DFT results

compound & space group & functional & average electron effective mass [m₀] \\
\hline
CaMgMnCl6 & P42nm & r2SCAN+U & 6.50 \\
monoclinic Na$_3$SmEr$_2$Te$_6$ & C2/m, no. 12 & r2SCAN+rVV10 & 0.45 \\
Sr2GeO4 & I4/mmm & r²SCAN & 0.43 \\
monoclinic ordered Rb$_{0.4}$Na$_{0.6}$Br & C2/m, no. 12 & r2SCAN+rVV10 & 0.37 \\
monoclinic Sn$_4$SiS$_6$ & Cc, no. 9 & r2SCAN+rVV10 & 1.20 \\
monoclinic CuFeI$_2$Cl$_2$ & C2, no. 5 & r2SCAN+U+rVV10 & 8.00 \\
Li2NiGaO4 & P2/m & r2SCAN+U & 2.60 \\
monoclinic In$_2$ZrF$_6$ & C2/m, no. 12 & r2SCAN+rVV10 & 1.60 \\
monoclinic LaHgO$_2$Cl & P2$_1$/m, no. 11 & r²SCAN & 0.59 \\
Ag2SO4 & I-42m & r²SCAN & 0.50 \\
monoclinic Ta$_2$SiTe$_4$ & P2$_1$/c, no. 14 & r2SCAN+rVV10 & 0.42 \\
FeAs2O & Pmc21 & r2SCAN+rVV10 & 0.49 \\
monoclinic Ga$_2$RuBr$_8$ & C2/m, no. 12 & r2SCAN+rVV10 & 1.30 \\
rhombohedral Ra$_3$SrZn$_2$W$_2$O$_{12}$ & R3m, no. 160 & r²SCAN & 1.60 \\
trigonal CsPmGeBr$_6$ & P312, no. 149 & r2SCAN+rVV10 & 1.90 \\
tetragonal CsInO$_2$ & I$\bar{4}$2d, no. 122 & r²SCAN & 0.37 \\
monoclinic TlAgV$_2$O$_6$ & C2/c, no. 15 & r²SCAN & 11.00 \\
Cs3Ce2US6 & C2/m, No. 12 & r2SCAN+rVV10 & 0.56 \\
trigonal HgScPuO$_6$ & P$\bar{3}$1c, no. 163 & r²SCAN & 1.80 \\
Nd3AlS6 & Cmc21 & r2SCAN+rVV10 & 0.78 \\
monoclinic Bi$_3$AuS$_5$ & C2/m, no. 12 & r2SCAN+rVV10 & 0.33 \\
orthorhombic ordered Rb$_3$OBr$_{0.5}$Cl$_{0.5}$ & Cmmm, no. 65 & r2SCAN+rVV10 & 0.39 \\
Cs2Li2SrBr6 & C2/m & r2SCAN+rVV10 & 0.39 \\
monoclinic Co$_3$Cr(PO$_4$)$_4$ & Pm, no. 6 & r2SCAN+U & 25.00 \\
Pb2VCl6 & R-3 & r2SCAN+U+rVV10 & 0.56 \\
triclinic RbFeBr$_3$ & P$\bar{1}$, no. 2 & r2SCAN+U+rVV10 & 34.00 \\
monoclinic ordered LiBr$_{0.2}$Cl$_{0.8}$ & C2/m, no. 12 & r²SCAN & 0.46 \\
orthorhombic Np(PO$_4$)F$_2$ & Pmmn, no. 59 & r2SCAN+rVV10 & 21.00 \\
CsCaBiO3 & P21/m & r2SCAN+rVV10 & 1.90 \\
trigonal MnInAlF$_6$ & P312, no. 149 & r2SCAN+U & 0.95 \\
monoclinic C$_{10}$H$_4$Cl$_4$N$_2$O$_2$ & C2/c, no. 15 & r2SCAN+rVV10 & 4.90 \\
rhombohedral K$_4$NpPu$_3$O$_8$ & R$\bar{3}$m, no. 166 & r²SCAN & 15.00 \\